SrPb2Sn3O6, sheet by PBE (remark: doubtful: the cell and its end members may not have kept one structure) -> energy of mixing from PbSnO2 and SrSnO2 as such sheets -19.24 meV/atom